Simulation summary

Within DFT (PBEsol), Th diffusion along the coincidence interface of Ir(111) with Ti-terminated TiN(111) (matched at 16:13 surface cells, rotated by 13.9°, TiN strained by 0.8% and 0.8%) (remark: the same calculation in r2SCAN missed its lab check; an idealized interface) is found to have an energy of the substitutional Th above the most stable state of Th there of 0.00 eV and an energy of the pair of substitutional Th and a vacancy on Ir sites above the most stable state of Th there of 0.32 eV.